Simulation summary

| Formula | Space group | Theory | Mixing energy relative to MgScGaO₄ and MgScAlO₄ in the R3m structure [meV/atom] |
|---|---|---|---|
| Al1 Ga1 Mg2 O8 Sc2 | Pm | PBEsol | -0.353 |